Simulation summary

compound & theory & remark & energy barrier for migration of the pair formed by S on a Rh site and a Rh vacancy [eV] & migration barrier of the S interstitial or interstitialcy [eV] \\
\hline
S diffusion in the fcc Rh matrix, away from grain boundaries & r2SCAN & this method missed its lab check & 1.05 & 1.87 \\